YGaAl2N4 (space group Pm), Vac_N^× (next to 3 Al), 32-atom simulation cell
functional: r2SCAN
computed widest gap in the density of states around EF: 0.996 eV
computed E_gap (HOMO-LUMO): 0.695 eV